Formula & Case & Theory & Remark & Result \\
\hline
SiCl$_{2}$CH$_{3}$ on Si-terminated hexagonal MoSi$_{2}$(10-11) & - & optB88-vdW//rev-vdW-DF2 & the same calculation in rev-vdW-DF2 missed its lab check & formation energy referenced to gas-phase CH$_{4}$, SiH$_{4}$, HCl and H$_{2}$ -2.29 eV \\
fluorine substituting for oxygen in amorphous indium gallium zinc oxide (In:Ga:Zn = 1:2:1) & in place of O that was bonded to Ga at 1.95 and 1.98 Å, Zn at 2.03 Å and In at 2.16 Å, Fermi energy at the conduction band edge, with respect to ½F$_{2}$ and ½O$_{2}$ & DFT-HSE06 & a learned potential made the glass; not checked against measurements; one site in one model; the ion has left its site, so it's more like an interstitial near a neutral vacancy & E^f (q = -1) 0.67 eV \\
F_i defect in amorphous In-Ga oxide, cation ratio In:Ga = 1:5 & site of a twofold-coordinated fluoride anion at charge -1, F–Ga distances of 1.87 and 2.16 Å, Fermi energy at the conduction band edge, with respect to ½F$_{2}$ & DD-PBE0 & a learned potential made the glass; not checked against measurements; one site in one model & E^f (q = -1) -3.72 eV \\
O_i defect in amorphous In-Ga-Zn oxide, cation ratio In:Ga:Zn = 5:1:6 & site of a peroxide dumbbell at defect charge 0, one O lying 1.88 Å from Ga and 1.98 Å from Zn, its partner 1.98 and 2.01 Å from two Zn atoms, Fermi level at E$_{C}$, half of one O$_{2}$ molecule as reference & DFT-r2SCAN & a learned potential made the glass; not checked against measurements, and a related check on crystals missed; one site in one model & E^f (q = 0) 0.47 eV \\
SiHCl(ads) on CoSi$_{2}$(110) with Co/Si termination & - & RPBE//rev-vdW-DF2 & the same calculation in rev-vdW-DF2 missed its lab check & reaction energy to form it from the gases SiH$_{4}$, HCl and H$_{2}$ -1.01 eV \\
Al(dmap) adsorbed on Ni(111) & dmap: 1-dimethylamino-2-propoxide & RPBE//rev-vdW-DF2 & the same calculation in rev-vdW-DF2 missed its lab check & formation energy referenced to solid Al and gas-phase CH$_{4}$, H$_{2}$O, NH$_{3}$ and H$_{2}$ 3.56 eV \\
tailed-C7 adsorbed on Mo(321) & tailed-C7: a ring of six bare carbon atoms with a seventh on it & RPBE//rev-vdW-DF2 & the same calculation in rev-vdW-DF2 missed its lab check & formation energy (reference species: CH$_{4}$(g), H$_{2}$(g)) 11.23 eV \\
F on O's site in amorphous In-Zn oxide (In:Zn = 5:1) & at an O site originally bonded to Zn at 1.97 Å, Zn at 2.01 Å, In at 2.16 Å, In at 2.18 Å, Fermi level at the conduction band minimum, against ½F2 and ½O2 & DD-PBE0 & a learned potential made the glass; not checked against measurements; one site in one model & E^f (q = +1) -1.15 eV; E^f (q = -1) 0.88 eV \\
PH$_{2}$ adsorbate on Ru/Si-terminated RuSi(110) in the CsCl structure & - & rev-vdW-DF2 & this method missed its lab check & formation energy (reference species: PH$_{3}$(g), H$_{2}$(g)) -1.40 eV \\
PH adsorbed on the Ir(111) surface & - & r2SCAN+rVV10//rev-vdW-DF2 & the same calculation in rev-vdW-DF2 missed its lab check & formation energy (reference species: PH$_{3}$(g), H$_{2}$(g)) -2.62 eV \\
CHC* on N-precovered Ru(0001), 5.9 N nm⁻² & 1.02 nm² of surface per periodic cell & RPBE//rev-vdW-DF2 & the same calculation in rev-vdW-DF2 missed its lab check on clean surfaces & formation energy (reference species: CH$_{4}$(g), H$_{2}$(g)) 3.45 eV; change in E$_{ads}$ with respect to the pristine surface (positive = less strongly bound) 0.87 eV \\
(CH3)3CNH adsorbed on Mo/N-terminated β-Mo2N(001) & - & RPBE//rev-vdW-DF2 & the same calculation in rev-vdW-DF2 missed its lab check & reaction energy to form it from the gases CH$_{4}$, NH$_{3}$ and H$_{2}$ 3.33 eV \\
Rh(CH3C(O)CHC(CH2)O)(acac) adsorbed on Rh(111) & acac: acetylacetonate & r2SCAN+rVV10//rev-vdW-DF2 & the same calculation in rev-vdW-DF2 missed its lab check; the slab's lower magnetic state isn't used & E$_{form}$ using solid Rh and CH$_{4}$, H$_{2}$O and H$_{2}$ gases as references 9.51 eV \\
SiCl$_{2}$I surface species on a NbSi$_{2}$(10-12) slab with silicon termination & - & RPBE//rev-vdW-DF2 & the same calculation in rev-vdW-DF2 missed its lab check & formation energy referenced to gas-phase HCl, SiH$_{4}$, HI and H$_{2}$ -2.23 eV \\
Cl on O's site in amorphous In-Ga oxide (In:Ga = 3:1) & at an O site originally bonded to Ga at 1.81 Å, Ga at 1.99 Å, In at 2.10 Å, Fermi level at the conduction band minimum, against ½Cl2 and ½O2 & DFT-r2SCAN & a learned potential made the glass; not checked against measurements; one site in one model & E^f (q = +1) 1.95 eV \\
N_O in a-InGaZnO$_{4}$ (cooling rate 3 K/ps) & O site with Ga–O = 1.84 Å and In–O = 2.06, 2.12 Å before defect formation, E$_{F}$ = E$_{CBM}$, chemical potentials from ½N$_{2}$ and ½O$_{2}$ & HISS & a learned potential made the glass; not checked against measurements, and a related check on crystals missed; a single hole may be bound too weakly; one site in one model & E^f (q = 0) 4.62 eV \\
interstitial O in amorphous In-Ga-Zn oxide (In:Ga:Zn = 3:2:1) & at a site where it rests at charge 0 as a peroxide ion, with O bonded to Ga at 1.93 Å, In at 2.28 Å, and O bonded to In at 2.25 Å, Fermi level at the conduction band minimum, against ½O2 & HISS & a learned potential made the glass; not checked against measurements, and a related check on crystals missed; one site in one model; includes a lasting rearrangement of the glass & E^f (q = 0) 0.65 eV \\
a Ge vacancy near the interface of SiO2 on Si0.75Ge0.25(001) strained to Si & 7.7 Å into the Si0.75Ge0.25 from interface 1, at a site bonded to 1 Ge + 3 Si, Fermi level at the VBM of Si0.75Ge0.25, against Ge & HISS & one site in one model; not checked against measurements & defect formation energy E$_{f}$ for q = +1 4.19 eV; defect formation energy E$_{f}$ for q = 0 4.47 eV \\
F_i defect in amorphous In-Ga-Zn oxide, cation ratio In:Ga:Zn = 3:1:1 & at a site where it rests at charge -1 as a fluoride ion, with F bonded to Ga at 1.95 Å, Zn at 2.12 Å, In at 2.25 Å, Fermi level at the conduction band minimum, against ½F2 & DFT-HSE06 & a learned potential made the glass; not checked against measurements; one site in one model; includes a lasting rearrangement of the glass & E^f (q = -1) -2.90 eV \\
cyclic adsorbate cyclo[CH$_{2}$CH$_{2}$CHCHCH] on a Cu(111) slab & - & rev-vdW-DF2 & this method missed its lab check & formation energy (reference species: CH$_{4}$(g), H$_{2}$(g)) 5.08 eV \\
CH3C(O)2CHC(CH3)O adsorbed on Co(0001) & - & r2SCAN+rVV10//rev-vdW-DF2 & the same calculation in rev-vdW-DF2 missed its lab check & reaction energy to form it from the gases CH$_{4}$, H$_{2}$O and H$_{2}$ 4.35 eV \\
SiH$_{2}$SiH$_{2}$(ads) on TiSi$_{2}$(021) (C49 structure, Si termination, a < c < b) & - & RPBE//rev-vdW-DF2 & the same calculation in rev-vdW-DF2 missed its lab check & formation energy (reference species: SiH$_{4}$(g), H$_{2}$(g)) -0.76 eV \\
N on O's site in amorphous In-Zn oxide (In:Zn = 1:5) & at an O site originally bonded to Zn at 1.94 Å, Zn at 1.94 Å, Zn at 2.03 Å, Zn at 2.14 Å, Fermi level at the conduction band minimum, against ½N2 and ½O2 & HISS & a learned potential made the glass; not checked against measurements, and a related check on crystals missed; a single hole may be bound too weakly; one site in one model & E^f (q = 0) 5.30 eV \\
SiH3SiH2 adsorbed on Ni/Si-terminated NiSi(111) precovered with 1.9 acac per nm² & 1.54 nm² cell, acac: acetylacetonate & optB88-vdW//rev-vdW-DF2 & the same calculation in rev-vdW-DF2 missed its lab check on clean surfaces & formation energy (reference species: SiH$_{4}$(g), H$_{2}$(g)) -0.82 eV \\